Relaxed structures from a DFT study of C on O's site in a stack of amorphous Al2O3 between TiN(001) electrodes with 5.2 more O per nm²

They can include metastable forms and reference structures, such as a clean host or a free molecule. Learned potentials proposed many of the starting structures, and made any amorphous part.

A periodic cell (Al68CN65O113Ti65, net moment 2 μB), relaxed in HSE06:
312
Lattice="10.79 0 0 0 10.79 0 0.1492 -0.0123 27.499" pbc="T T T"
Ti 8.828 4.131 0.054
N 0.168 4.601 0.139
Ti 2.295 5.017 0.099
N 4.318 5.45 0.132
Ti 10.613 6.831 0.124
Ti 8.058 8.478 0.093
N 0.966 0.532 0.155
N 5.144 1.311 0.176
N 9.299 2.175 0.155
N 2.664 2.974 0.17
N 6.809 3.817 0.168
N 8.47 6.348 0.15
N 5.936 7.939 0.223
N 10.112 8.821 0.212
N 3.48 9.612 0.226
N 7.625 10.446 0.173
N 1.819 7.146 0.269
N 8.873 4.232 2.147
N 9.701 0.096 2.186
Ti 0.939 0.525 2.25
N 3.071 0.912 2.221
Ti 5.171 1.363 2.233
N 7.213 1.737 2.209
Ti 9.273 2.092 2.249
N 0.58 2.571 2.194
N 4.729 3.384 2.221
Ti 6.737 3.816 2.24
Ti 0.181 4.576 2.243
N 2.245 5.044 2.198
N 6.382 5.893 2.167
Ti 8.426 6.344 2.232
N 10.54 6.726 2.208
N 3.89 7.544 2.23
N 8.037 8.392 2.188
N 1.412 9.233 2.223
N 5.55 10.037 2.228
Ti 2.715 2.955 2.256
Ti 4.34 5.428 2.269
Ti 1.883 7.154 2.284
Ti 5.895 7.937 2.253
Ti 10.153 8.893 2.282
Ti 3.445 9.657 2.266
Ti 7.668 10.457 2.261
Ti 9.705 0.111 4.332
N 0.997 0.498 4.333
N 5.14 1.323 4.324
Ti 7.203 1.736 4.344
N 9.297 2.158 4.324
Ti 0.587 2.617 4.349
N 2.648 2.984 4.33
N 6.804 3.808 4.333
Ti 8.922 4.235 4.315
N 0.165 4.649 4.323
Ti 2.185 5.082 4.32
Ti 6.42 5.881 4.319
N 8.461 6.306 4.322
Ti 10.51 6.673 4.302
N 5.977 7.966 4.334
Ti 8.019 8.387 4.307
N 10.115 8.799 4.348
Ti 1.429 9.185 4.337
N 3.48 9.618 4.338
Ti 5.535 10.054 4.345
N 7.63 10.466 4.341
Ti 3.092 0.867 4.357
Ti 4.712 3.368 4.372
N 4.311 5.474 4.352
N 1.815 7.139 4.352
Ti 3.916 7.593 4.371
Ti 0.945 0.466 6.423
Ti 5.178 1.345 6.403
Ti 9.287 2.106 6.41
Ti 2.674 2.985 6.408
Ti 6.774 3.852 6.436
Ti 0.167 4.667 6.394
Ti 8.475 6.373 6.406
N 10.527 6.724 6.434
Ti 1.789 7.143 6.443
Ti 5.975 7.941 6.402
Ti 3.439 9.63 6.402
Ti 7.701 10.414 6.412
N 9.711 0.078 6.47
N 3.067 0.906 6.478
N 7.228 1.728 6.469
N 0.579 2.577 6.478
N 4.726 3.392 6.499
N 8.887 4.239 6.465
N 2.221 5.06 6.478
Ti 4.312 5.454 6.457
N 6.401 5.904 6.475
N 3.896 7.554 6.493
N 8.046 8.387 6.476
Ti 10.134 8.821 6.454
N 1.403 9.21 6.472
N 5.562 10.034 6.453
N 9.316 2.157 8.449
N 1.03 0.498 8.465
N 5.136 1.322 8.462
N 2.656 2.967 8.48
N 6.822 3.811 8.464
N 0.141 4.68 8.541
N 4.316 5.487 8.491
N 8.445 6.344 8.479
N 1.785 7.127 8.456
N 5.997 7.962 8.484
N 10.098 8.807 8.51
N 3.48 9.613 8.475
N 7.651 10.459 8.512
Ti 7.241 1.675 8.646
Ti 4.653 3.31 8.63
Ti 8.932 4.205 8.624
Ti 3.941 7.607 8.637
Ti 3.06 0.858 8.667
Ti 0.611 2.585 8.664
Ti 2.148 5.112 8.727
Ti 6.485 5.941 8.666
Ti 5.54 10.04 8.714
Ti 7.989 8.46 8.848
Ti 1.421 9.167 8.792
Ti 9.787 0.108 8.873
Ti 10.415 6.764 8.948
O 7.193 1.934 10.422
O 6.296 5.588 10.45
O 10.022 0.177 10.535
O 4.853 3.602 10.451
O 8.665 4.124 10.505
O 2.495 5.17 10.482
O 3.927 7.306 10.49
O 1.59 8.972 10.482
O 5.507 9.953 10.498
O 3.121 0.929 10.582
O 0.581 2.635 10.564
Al 4.408 5.514 10.71
O 10.11 6.92 10.652
Al 6.771 3.775 10.774
O 7.888 8.538 10.756
Al 10.009 3.461 11.484
Al 2.661 8.09 11.544
Al 1.978 1.915 11.606
Al 4.376 0.159 11.722
Al 9.242 7.98 11.81
Al 6.84 9.648 11.904
Al 7.341 1.487 12.196
O 2.696 3.38 12.228
Al 1.924 4.994 12.268
O 3.605 9.384 12.322
O 8.271 10.68 12.334
Al 10.098 0.088 12.38
O 9.093 2.265 12.433
O 6.391 3.109 12.447
O 5.992 0.339 12.47
O 0.172 4.557 12.452
O 4.496 5.244 12.459
O 1.998 6.788 12.518
O 10.433 9.101 12.509
O 1.031 0.904 12.675
Al 4.513 3.328 12.677
O 4.035 1.491 12.941
O 6.061 8.567 13.182
O 8.629 7.77 13.488
Al 4.416 8.773 13.768
Al 10.417 8.339 14.139
O 10.035 0.56 14.244
Al 9.306 2.457 14.198
Al 4.865 5.668 14.209
O 8.967 4.247 14.329
Al 10.798 4.646 14.342
O 1.944 4.959 14.282
O 3.857 7.189 14.349
O 10.724 6.549 14.434
Al 1.967 6.859 14.407
O 1.478 8.625 14.365
Al 0.993 1.274 14.473
O 4.456 3.905 14.469
O 6.579 6.134 14.495
Al 7.13 7.985 14.504
O 0.19 2.843 14.577
Al 4.045 1.06 14.669
O 2.599 2.03 14.904
O 3.861 10.063 14.89
O 7.999 1.611 15.03
Al 2.858 3.725 15.227
O 7.412 9.695 15.234
Al 7.831 5.148 15.279
Al 8.834 10.696 15.38
Al 2.294 9.504 15.611
O 9.882 9.091 15.668
O 1.389 0.169 15.859
O 5.214 1.504 15.927
Al 6.756 2.301 15.984
O 1.561 6.882 16.189
O 6.152 8.002 16.208
O 6.957 3.994 16.28
O 10.782 4.729 16.344
O 8.722 6.301 16.324
Al 10.574 6.462 16.263
O 4.406 5.585 16.525
O 2.447 3.746 16.983
Al 7.021 9.432 16.982
Al 5.496 6.727 17.167
O 2.788 8.867 17.215
O 8.634 10.738 17.252
C 10.579 1.914 17.476
Al 0.742 3.682 17.49
Al 9.773 9.207 17.458
Al 1.432 0.657 17.602
O 3.32 0.867 17.813
Al 5.109 1.422 17.828
O 6.949 1.912 17.75
Al 1.721 7.458 17.814
O 10.557 7.475 17.828
Al 3.657 4.745 17.889
Al 8.302 6.688 18.005
O 8.165 8.437 17.977
O 0.495 9.933 18.014
O 5.689 10.216 17.987
O 4.877 3.354 18.191
Al 6.818 3.911 18.174
O 6.738 5.866 18.153
Al 4.17 9.265 18.2
Al 8.766 1.664 18.312
O 8.625 3.586 18.431
O 2.34 5.91 18.488
O 4.725 7.605 18.507
O 0.388 3.919 19.299
O 1.485 0.729 19.5
O 9.235 6.152 19.473
Al 3.215 1.023 19.615
O 1.424 7.892 19.626
Al 9.462 4.391 19.703
O 5.031 1.276 19.756
O 4.296 5.29 19.791
Al 0.901 9.822 19.767
O 3.74 9.916 19.812
O 6.577 3.804 19.942
Al 10.447 7.443 19.909
O 9.093 1.227 20.083
Al 5.248 6.914 20.117
O 9.982 9.218 20.111
O 3.056 2.761 20.204
Al 4.833 3.364 20.163
Al 2.734 6.29 20.172
Al 5.617 10.313 20.282
O 6.168 8.534 20.422
Al 1.516 3.466 20.634
Al 8.802 10.343 21.04
O 3.711 7.479 21.094
O 7.06 0.139 21.24
O 1.832 5.144 21.203
O 8.915 3.899 21.339
O 6.508 6.217 21.295
O 1.647 9.832 21.405
Al 6.868 4.407 21.558
Al 3.35 9.188 21.608
Al 9.603 2.127 21.667
O 10.647 6.864 21.66
Al 6.942 7.861 21.844
O 0.538 2.67 21.863
O 5.308 3.478 21.96
O 4.839 10.122 21.962
O 8.469 8.69 22.052
O 9.877 0.336 22.266
Al 0.932 5.761 22.557
Al 6.001 0.39 22.73
Al 0.654 10.465 22.735
Al 9.736 7.794 22.875
O 7.282 4.654 23.297
O 9.011 2.45 23.428
O 1.606 0.935 23.547
O 4.699 1.38 23.478
O 2.736 3.527 23.484
O 0.21 8.886 23.492
O 2.983 9.448 23.479
Al 1.218 2.726 23.637
Al 4.475 3.331 23.57
O 0.135 4.564 23.636
O 1.992 6.721 23.609
O 6.412 7.742 23.552
Al 9.004 4.325 23.661
O 9.026 6.451 23.758
O 7.311 10.632 23.846
O 4.675 5.289 23.85
Al 3.27 0.386 24.007
Al 6.275 5.956 24.008
Al 1.786 8.38 24.226
Al 8.511 1.08 24.476
Al 3.234 5.871 24.609
Al 6.951 9.048 24.681
O 9.694 0.259 25.507
O 0.685 2.877 25.48
O 4.85 3.312 25.453
Al 0.327 4.754 25.532
Al 8.752 6.465 25.546
O 9.195 4.52 25.557
O 3.79 7.277 25.578
O 3.237 0.742 25.701
O 7.44 1.809 25.661
O 2.132 5.089 25.737
O 6.904 6.01 25.655
O 8.225 8.283 25.662
O 5.684 9.703 25.679
O 10.623 6.543 25.802
O 1.562 9.061 25.778
Ti 4.882 3.352 27.143
Ti 9.853 0.11 27.247
Ti 0.751 2.518 27.303
Ti 3.986 7.527 27.307
Ti 3.233 0.892 27.398
Ti 7.329 1.701 27.371
Ti 5.644 9.981 27.402
Ti 6.486 5.909 27.494
Ti 1.564 9.248 27.476

A periodic cell (Al68CN65O113Ti65), relaxed in HSE06:
312
Lattice="10.79 0 0 0 10.79 0 0.1492 -0.0123 27.499" pbc="T T T"
Ti 1.412 9.275 0.013
Ti 8.826 4.124 0.073
Ti 2.301 5.042 0.138
N 4.317 5.457 0.147
Ti 6.311 5.935 0.07
Ti 10.625 6.845 0.148
Ti 8.066 8.509 0.127
N 0.97 0.546 0.186
N 5.137 1.329 0.198
N 9.297 2.187 0.176
N 2.668 2.986 0.192
N 6.802 3.826 0.198
N 0.158 4.626 0.155
N 8.473 6.367 0.175
N 5.938 7.964 0.248
N 10.113 8.835 0.237
N 7.623 10.462 0.194
N 1.816 7.168 0.287
N 3.481 9.635 0.253
N 9.702 0.107 2.217
N 3.07 0.924 2.237
N 7.216 1.744 2.228
N 0.58 2.585 2.209
N 4.725 3.397 2.247
N 8.873 4.239 2.163
N 2.244 5.056 2.22
N 6.379 5.902 2.187
Ti 8.423 6.329 2.24
N 10.541 6.739 2.225
N 3.894 7.556 2.243
N 8.039 8.405 2.212
N 1.413 9.247 2.238
N 5.553 10.051 2.249
Ti 0.955 0.516 2.269
Ti 5.161 1.376 2.25
Ti 9.28 2.129 2.27
Ti 2.706 2.944 2.27
Ti 6.752 3.816 2.255
Ti 0.169 4.613 2.256
Ti 4.351 5.429 2.289
Ti 1.879 7.2 2.307
Ti 5.894 7.96 2.276
Ti 10.161 8.882 2.305
Ti 3.446 9.681 2.284
Ti 7.658 10.483 2.282
N 5.141 1.327 4.338
N 9.3 2.161 4.337
N 2.658 2.99 4.336
Ti 8.929 4.226 4.334
N 0.167 4.652 4.329
Ti 2.194 5.074 4.335
Ti 6.408 5.904 4.321
N 8.469 6.313 4.33
Ti 10.528 6.677 4.324
N 5.979 7.973 4.344
Ti 8.023 8.42 4.348
N 7.636 10.475 4.348
Ti 9.69 0.126 4.351
N 0.999 0.507 4.352
Ti 3.1 0.895 4.382
Ti 7.2 1.718 4.366
Ti 0.606 2.625 4.376
Ti 4.703 3.389 4.396
N 6.806 3.814 4.352
N 4.312 5.48 4.368
N 1.817 7.143 4.367
Ti 3.918 7.575 4.387
N 10.118 8.809 4.367
Ti 1.41 9.196 4.354
N 3.484 9.623 4.356
Ti 5.568 10.045 4.366
Ti 0.959 0.435 6.438
Ti 5.179 1.344 6.419
Ti 9.297 2.128 6.419
Ti 2.677 2.955 6.413
Ti 0.16 4.689 6.393
Ti 8.467 6.346 6.414
Ti 1.807 7.17 6.449
Ti 5.957 7.938 6.404
Ti 3.433 9.64 6.422
Ti 7.701 10.44 6.413
N 9.716 0.081 6.485
N 3.071 0.9 6.506
N 7.234 1.735 6.487
N 0.586 2.572 6.489
N 4.732 3.388 6.511
Ti 6.793 3.855 6.458
N 8.895 4.241 6.481
N 2.232 5.056 6.489
Ti 4.336 5.444 6.463
N 6.403 5.907 6.487
N 10.532 6.728 6.463
N 3.9 7.551 6.505
N 8.05 8.396 6.51
Ti 10.164 8.814 6.458
N 1.411 9.207 6.501
N 5.565 10.036 6.472
N 1.023 0.479 8.508
N 5.144 1.316 8.481
N 9.321 2.153 8.456
N 2.668 2.948 8.494
N 6.835 3.828 8.495
N 0.156 4.67 8.546
N 4.334 5.476 8.495
N 8.447 6.334 8.472
N 1.793 7.122 8.48
N 5.999 7.955 8.489
N 10.118 8.819 8.529
N 3.489 9.607 8.485
N 7.659 10.474 8.514
Ti 7.244 1.662 8.624
Ti 0.626 2.575 8.601
Ti 4.641 3.313 8.611
Ti 8.957 4.204 8.612
Ti 3.945 7.587 8.633
Ti 3.086 0.85 8.653
Ti 2.156 5.085 8.693
Ti 6.487 5.972 8.662
Ti 8.005 8.471 8.694
Ti 5.552 10.017 8.703
Ti 1.426 9.161 8.82
Ti 9.767 0.116 8.877
Ti 10.456 6.737 8.88
O 7.236 1.985 10.42
O 4.872 3.582 10.459
O 8.702 4.137 10.52
O 2.544 5.058 10.469
O 6.29 5.615 10.472
O 3.959 7.267 10.502
O 1.654 8.99 10.521
O 5.522 9.892 10.511
O 9.829 0.191 10.598
O 3.184 0.906 10.626
O 0.598 2.584 10.555
O 10.163 6.834 10.606
Al 6.776 3.82 10.674
Al 4.414 5.47 10.702
O 7.914 8.602 10.736
Al 10.055 3.436 11.43
Al 1.956 1.855 11.534
Al 2.729 8.077 11.549
Al 9.248 7.906 11.647
Al 4.461 0.138 11.709
Al 6.894 9.619 11.848
Al 7.34 1.704 12.179
Al 2.031 4.877 12.211
Al 10.18 0.041 12.343
O 6.188 0.397 12.306
O 2.74 3.22 12.296
O 10.437 9.048 12.342
O 9.139 2.204 12.411
O 6.416 3.214 12.435
O 2.096 6.676 12.433
O 3.737 9.351 12.352
O 0.275 4.412 12.484
O 4.428 5.152 12.486
O 1.065 0.845 12.672
Al 4.551 3.24 12.688
O 8.334 10.411 12.86
O 4.21 1.359 13.082
O 8.677 7.547 13.318
O 6.188 8.639 13.29
Al 4.482 8.73 13.806
Al 10.622 8.214 13.853
O 1.629 8.584 14.017
Al 9.426 2.459 14.163
Al 4.825 5.533 14.228
O 0.109 6.471 14.229
O 10.089 0.591 14.269
O 2.068 4.91 14.312
Al 2.063 6.796 14.253
O 3.946 7.126 14.328
Al 7.205 7.571 14.266
O 9.085 4.205 14.354
Al 0.145 4.615 14.355
O 6.583 5.918 14.421
Al 1.06 1.165 14.487
O 4.496 3.786 14.522
Al 8.49 0.013 14.571
O 7.865 1.708 14.717
O 0.294 2.793 14.702
Al 4.081 0.903 14.782
O 2.645 1.88 15.038
O 3.911 9.884 15.046
Al 2.884 3.601 15.237
Al 7.89 5.035 15.273
O 10.048 8.558 15.465
Al 2.22 9.142 15.591
O 1.388 10.674 15.725
O 5.332 1.403 15.966
Al 6.848 2.249 16.016
Al 10.512 6.724 15.99
O 6.395 8.092 15.96
O 1.652 7.296 16.051
O 8.667 6.334 16.183
O 8.183 10.22 16.167
O 7.046 3.939 16.342
O 0.118 4.993 16.28
O 4.554 5.667 16.487
O 2.522 3.849 16.979
Al 5.622 6.874 17.049
Al 9.673 9.17 17.06
Al 6.953 9.38 17.08
C 0.238 2.041 17.339
Al 1.433 0.409 17.436
O 2.564 9.046 17.435
O 9.814 1.63 17.465
Al 0.797 3.96 17.5
O 10.436 7.413 17.662
O 3.473 0.708 17.776
Al 5.21 1.403 17.844
O 7.067 1.815 17.778
Al 3.726 4.867 17.845
Al 1.525 7.533 17.826
Al 8.532 6.776 17.948
O 8.207 8.535 17.98
O 0.14 9.972 17.952
O 5.739 10.28 18.01
O 6.845 6.033 18.086
O 4.957 3.401 18.154
Al 6.771 4.171 18.19
Al 4.08 9.513 18.165
O 4.848 7.842 18.314
O 2.28 6.018 18.398
O 8.609 3.863 18.53
Al 8.585 2.091 18.663
O 1.5 0.637 19.297
O 0.384 4.048 19.343
Al 3.19 1.034 19.55
O 4.299 5.457 19.604
O 9.243 6.323 19.575
O 1.212 7.958 19.61
Al 0.741 9.867 19.712
O 5.045 1.352 19.761
Al 9.509 4.588 19.846
O 6.566 3.851 19.946
O 3.784 10.017 19.868
Al 5.239 7.066 19.997
O 3.02 2.773 20.126
Al 4.862 3.249 20.146
Al 2.72 6.339 20.103
O 9.051 1.447 20.216
Al 10.347 7.575 20.208
O 9.897 9.323 20.279
O 6.198 8.602 20.418
Al 5.61 10.344 20.365
Al 1.529 3.54 20.672
O 3.665 7.591 20.946
O 1.861 5.229 21.197
O 6.428 6.284 21.226
Al 8.743 10.356 21.244
O 7.04 0.203 21.297
O 1.587 9.919 21.346
O 8.935 4.043 21.428
Al 6.752 4.511 21.58
Al 3.296 9.272 21.602
Al 9.594 2.237 21.777
O 10.636 6.894 21.825
O 0.537 2.728 21.867
O 5.224 3.538 21.924
Al 6.882 7.876 21.886
O 4.856 10.099 22.024
O 8.428 8.679 22.163
O 9.856 0.41 22.349
Al 0.994 5.78 22.627
Al 5.976 0.399 22.826
Al 0.648 10.501 22.756
Al 9.695 7.808 23.056
O 7.203 4.705 23.296
O 2.701 3.557 23.413
O 2.908 9.523 23.442
O 4.664 1.421 23.467
O 8.98 2.527 23.479
O 0.193 8.931 23.529
O 1.578 0.991 23.553
Al 4.432 3.389 23.59
O 2.031 6.784 23.636
O 6.364 7.753 23.585
Al 1.191 2.78 23.688
Al 8.961 4.423 23.68
O 0.141 4.601 23.663
O 8.959 6.423 23.821
O 4.632 5.329 23.863
O 7.322 10.649 23.875
Al 3.228 0.447 24.036
Al 6.229 5.983 24.099
Al 1.778 8.43 24.265
Al 8.512 1.127 24.532
Al 3.242 5.953 24.694
Al 6.939 9.058 24.729
O 4.817 3.34 25.448
O 9.698 0.291 25.529
O 0.685 2.908 25.5
O 9.179 4.535 25.581
Al 0.32 4.776 25.578
Al 8.722 6.456 25.633
O 3.814 7.346 25.613
O 3.227 0.775 25.719
O 7.412 1.833 25.684
O 6.885 6.019 25.706
O 8.232 8.292 25.666
O 5.671 9.742 25.689
O 2.13 5.117 25.751
O 10.61 6.569 25.809
O 1.569 9.116 25.8
Ti 4.87 3.371 27.153
Ti 9.853 0.136 27.28
Ti 0.751 2.533 27.346
Ti 3.234 0.91 27.428
Ti 7.323 1.708 27.405
Ti 3.991 7.552 27.371
Ti 5.647 9.991 27.43

A periodic cell (Al68CN65O113Ti65), relaxed in HSE06:
312
Lattice="10.79 0 0 0 10.79 0 0.1492 -0.0123 27.499" pbc="T T T"
Ti 1.413 9.269 0.013
Ti 8.824 4.121 0.057
Ti 2.298 5.038 0.137
N 4.316 5.453 0.148
Ti 6.313 5.93 0.071
Ti 10.622 6.838 0.144
Ti 8.066 8.501 0.123
N 0.97 0.542 0.186
N 5.137 1.324 0.201
N 9.296 2.182 0.175
N 2.667 2.982 0.193
N 6.8 3.822 0.197
N 0.155 4.621 0.154
N 8.473 6.36 0.173
N 5.939 7.959 0.246
N 10.113 8.83 0.235
N 7.623 10.455 0.193
N 1.816 7.163 0.287
N 3.48 9.629 0.254
N 9.701 0.102 2.215
N 3.07 0.92 2.238
N 7.216 1.74 2.227
N 0.579 2.58 2.208
N 4.725 3.393 2.246
N 8.872 4.235 2.161
N 2.243 5.052 2.22
N 6.379 5.898 2.187
Ti 8.424 6.324 2.239
N 10.54 6.734 2.224
N 3.893 7.551 2.242
N 8.039 8.399 2.21
N 1.413 9.242 2.238
N 5.553 10.046 2.249
Ti 0.953 0.513 2.269
Ti 5.161 1.372 2.251
Ti 9.278 2.124 2.268
Ti 2.705 2.942 2.27
Ti 6.753 3.812 2.255
Ti 0.166 4.607 2.254
Ti 4.349 5.426 2.289
Ti 1.877 7.193 2.305
Ti 5.895 7.955 2.276
Ti 10.16 8.878 2.303
Ti 3.445 9.674 2.283
Ti 7.659 10.477 2.281
N 5.141 1.323 4.338
N 9.3 2.158 4.335
N 2.657 2.986 4.336
Ti 8.929 4.223 4.337
N 0.166 4.648 4.328
Ti 2.193 5.071 4.335
Ti 6.409 5.898 4.32
N 8.468 6.309 4.33
Ti 10.527 6.672 4.323
N 5.979 7.969 4.343
Ti 8.022 8.414 4.347
N 7.636 10.471 4.347
Ti 9.692 0.121 4.351
N 0.999 0.503 4.351
Ti 3.099 0.889 4.381
Ti 7.2 1.717 4.365
Ti 0.604 2.622 4.375
Ti 4.704 3.384 4.396
N 6.806 3.81 4.351
N 4.312 5.476 4.368
N 1.817 7.139 4.366
Ti 3.918 7.573 4.387
N 10.118 8.804 4.365
Ti 1.411 9.191 4.354
N 3.483 9.619 4.355
Ti 5.565 10.042 4.366
Ti 0.957 0.432 6.438
Ti 5.179 1.34 6.418
Ti 9.297 2.122 6.417
Ti 2.678 2.953 6.413
Ti 0.161 4.685 6.392
Ti 8.468 6.345 6.413
Ti 1.806 7.165 6.449
Ti 5.957 7.935 6.403
Ti 3.432 9.636 6.421
Ti 7.702 10.436 6.413
N 9.715 0.077 6.485
N 3.071 0.897 6.505
N 7.234 1.731 6.487
N 0.585 2.568 6.489
N 4.732 3.385 6.511
Ti 6.791 3.851 6.457
N 8.894 4.237 6.48
N 2.231 5.053 6.489
Ti 4.334 5.441 6.463
N 6.403 5.903 6.486
N 10.532 6.724 6.462
N 3.9 7.547 6.504
N 8.05 8.392 6.51
Ti 10.163 8.812 6.458
N 1.411 9.204 6.5
N 5.565 10.032 6.472
N 1.022 0.477 8.507
N 5.144 1.313 8.481
N 9.321 2.149 8.456
N 2.668 2.946 8.493
N 6.834 3.823 8.495
N 0.156 4.668 8.546
N 4.334 5.473 8.495
N 8.448 6.332 8.472
N 1.792 7.118 8.479
N 5.999 7.951 8.488
N 10.117 8.816 8.529
N 3.488 9.604 8.485
N 7.659 10.471 8.512
Ti 7.245 1.66 8.623
Ti 0.624 2.572 8.6
Ti 4.642 3.307 8.612
Ti 8.956 4.202 8.609
Ti 3.946 7.585 8.631
Ti 3.085 0.846 8.651
Ti 2.155 5.084 8.693
Ti 6.488 5.967 8.661
Ti 8.004 8.468 8.693
Ti 5.551 10.015 8.702
Ti 1.426 9.157 8.82
Ti 9.768 0.114 8.876
Ti 10.454 6.734 8.881
O 7.239 1.98 10.42
O 4.873 3.578 10.46
O 8.702 4.135 10.519
O 2.544 5.056 10.469
O 6.291 5.611 10.471
O 3.961 7.265 10.502
O 1.654 8.987 10.521
O 5.519 9.89 10.509
O 9.83 0.193 10.596
O 3.183 0.906 10.625
O 0.599 2.585 10.554
O 10.162 6.834 10.607
Al 6.778 3.815 10.675
Al 4.415 5.468 10.7
O 7.913 8.603 10.735
Al 10.056 3.437 11.429
Al 1.957 1.857 11.532
Al 2.731 8.076 11.548
Al 9.248 7.909 11.646
Al 4.457 0.139 11.709
Al 6.889 9.619 11.844
Al 7.343 1.695 12.18
Al 2.031 4.877 12.21
Al 10.179 0.049 12.342
O 6.181 0.395 12.304
O 2.741 3.221 12.297
O 10.432 9.055 12.343
O 9.141 2.207 12.412
O 6.419 3.208 12.435
O 2.098 6.676 12.433
O 3.737 9.351 12.353
O 0.275 4.413 12.485
O 4.432 5.151 12.484
O 1.064 0.849 12.672
Al 4.554 3.239 12.687
O 8.329 10.429 12.853
O 4.208 1.36 13.084
O 8.678 7.551 13.318
O 6.188 8.64 13.289
Al 4.483 8.732 13.807
Al 10.623 8.216 13.851
O 1.629 8.586 14.014
Al 9.426 2.465 14.164
Al 4.827 5.534 14.224
O 0.11 6.474 14.229
O 10.089 0.595 14.269
O 2.07 4.913 14.314
Al 2.064 6.798 14.253
O 3.947 7.128 14.327
Al 7.205 7.572 14.264
O 9.085 4.209 14.358
Al 0.147 4.618 14.356
O 6.585 5.918 14.423
Al 1.061 1.17 14.485
O 4.5 3.789 14.522
Al 8.488 0.02 14.569
O 7.866 1.715 14.723
O 0.294 2.797 14.703
Al 4.084 0.908 14.785
O 2.646 1.883 15.041
O 3.913 9.887 15.049
Al 2.889 3.604 15.238
Al 7.891 5.037 15.28
O 10.048 8.559 15.463
Al 2.217 9.145 15.588
O 1.386 10.676 15.719
O 5.337 1.415 15.966
Al 6.855 2.258 16.025
Al 10.511 6.726 15.989
O 6.397 8.094 15.955
O 1.653 7.303 16.05
O 8.667 6.336 16.189
O 8.182 10.221 16.163
O 0.122 4.997 16.281
O 7.055 3.946 16.361
O 4.556 5.672 16.488
O 2.531 3.853 16.98
Al 5.624 6.879 17.047
Al 9.665 9.171 17.055
Al 6.951 9.383 17.075
C 0.24 2.049 17.333
Al 1.419 0.406 17.429
O 2.552 9.061 17.436
O 9.813 1.648 17.467
Al 0.806 3.966 17.5
O 10.432 7.417 17.66
O 3.48 0.709 17.771
Al 5.218 1.399 17.84
O 7.071 1.82 17.788
Al 3.726 4.88 17.847
Al 1.519 7.541 17.825
O 0.125 9.979 17.95
Al 8.533 6.78 17.953
O 8.203 8.538 17.979
O 5.739 10.29 17.996
O 6.844 6.041 18.095
O 4.964 3.41 18.168
Al 6.773 4.182 18.214
Al 4.074 9.532 18.153
O 4.844 7.86 18.3
O 2.268 6.024 18.394
O 8.602 3.867 18.57
Al 8.591 2.094 18.675
O 1.497 0.636 19.285
O 0.395 4.047 19.338
Al 3.184 1.031 19.541
O 4.292 5.483 19.592
O 9.244 6.328 19.581
O 1.206 7.968 19.608
Al 0.735 9.872 19.709
O 5.047 1.352 19.759
Al 9.53 4.597 19.868
O 3.784 10.026 19.865
O 6.556 3.866 19.983
Al 5.215 7.102 19.984
O 3.015 2.769 20.107
Al 4.848 3.229 20.133
Al 2.708 6.345 20.099
O 9.056 1.445 20.227
Al 10.342 7.585 20.212
O 9.893 9.331 20.28
O 6.192 8.624 20.407
Al 5.606 10.359 20.369
Al 1.531 3.536 20.669
O 3.648 7.606 20.937
O 1.863 5.226 21.195
O 6.369 6.322 21.232
Al 8.744 10.373 21.243
O 7.036 0.213 21.304
O 1.584 9.931 21.344
O 9.076 4.056 21.475
Al 6.598 4.569 21.596
Al 3.289 9.281 21.6
Al 9.625 2.239 21.784
O 10.642 6.902 21.824
O 0.58 2.691 21.872
O 5.141 3.55 21.919
Al 6.862 7.904 21.887
O 4.853 10.103 22.027
O 8.422 8.683 22.157
O 9.862 0.408 22.356
Al 0.994 5.778 22.625
Al 5.978 0.398 22.834
Al 0.651 10.5 22.763
Al 9.69 7.811 23.051
O 7.19 4.718 23.258
O 2.695 3.569 23.446
O 2.906 9.516 23.441
O 4.664 1.421 23.474
O 8.979 2.522 23.475
O 0.193 8.928 23.53
O 1.583 0.981 23.573
Al 4.416 3.382 23.612
Al 8.971 4.427 23.599
O 2.033 6.779 23.634
O 6.362 7.762 23.59
Al 1.196 2.771 23.697
O 0.148 4.597 23.659
O 8.956 6.418 23.806
O 4.639 5.327 23.868
O 7.324 10.647 23.879
Al 3.232 0.436 24.045
Al 6.231 5.992 24.104
Al 1.777 8.423 24.265
Al 8.515 1.129 24.532
Al 3.239 5.942 24.692
Al 6.942 9.061 24.736
O 9.697 0.288 25.529
O 0.681 2.902 25.502
O 4.817 3.338 25.456
O 9.177 4.531 25.567
Al 0.312 4.769 25.569
Al 8.725 6.441 25.622
O 3.815 7.336 25.613
O 3.235 0.769 25.725
O 7.409 1.828 25.685
O 6.889 6.012 25.704
O 8.235 8.283 25.663
O 5.67 9.741 25.691
O 2.124 5.114 25.754
O 10.609 6.565 25.804
O 1.572 9.111 25.799
Ti 4.87 3.368 27.163
Ti 9.853 0.132 27.28
Ti 0.749 2.53 27.347
Ti 3.233 0.906 27.433
Ti 7.322 1.704 27.405
Ti 3.991 7.545 27.37
Ti 5.646 9.987 27.433
